Sn2Sc2Te5 (P-3m1, No. 164) by rev-vdW-DF2 (remark: doubtful: the gap is so narrow that the bands may be crossed or inverted) => theoretical band gap 0.06 eV
GaAl3N2As2 (Cm), -0.5% biaxial strain in the (010) plane by r²SCAN => first-shell N bond distance (max.) 2.046 Å, perpendicular strain ε⊥ along the (010) normal 0.315 %
ordered Ga0.25Al0.75As0.25Sb0.75 (P3m1, No. 156), +2% biaxial strain in (10-10), no Poisson relaxation by GGA-PBEsol => strain energy per atom 8.764 meV atom⁻¹, average in-plane normal stress (+ tensile, − compressive) 2.474 GPa
ScPd2Co (P4/mmm, No. 123) by MS2 => net spin moment 0.43 μB per atom
ScBiS3 (R3c), -2% biaxial strain in the (0001) plane by B3LYP => theoretical band gap 2.70 eV
Ge2SnSiO8 (Pmmm), +1% uniaxial strain along [001] by HSE => theoretical Eg^dir 3.479 eV
ZrTaNbSb (I4/mmm, No. 139) by GGA-PBEsol => single-crystal elastic constant C33 287.2 GPa, single-crystal elastic constant C44 58.22 GPa, Poisson's ratio νH in the Hill approximation 0.312, speed of sound (longitudinal, polycrystalline) 4.849 km s⁻¹, aggregate shear-wave velocity VS 2.532 km s⁻¹, Debye temperature from elastic wave velocities 314.3 K
BaPtGe2 (R-3m, No. 166) by r²SCAN => unit cell dimension a 4.279 Å, lattice parameter c 17.89 Å, D_calc 8.385 g cm⁻³, average nearest-neighbour interatomic distance 2.770 Å